First-principles data

| Crystal | Case | Theory | Remark | Theoretical band gap (counting any defect levels) [eV] |
|---|---|---|---|---|
| O-deficient t-Hf0.75Zr0.25O2 (P42/nmc) with 4.69% of O sites vacant and uncompensated | fully relaxed Hf24Zr8O61 supercell, one special quasi-random structure | r²SCAN+rVV10 | not checked against measurements | 1.09 |
| wurtzite AlN with P on 2.08% of the anion sites | stress-free, Al48PN47 cell | HSE06 | this method missed its lab check | 4.72 |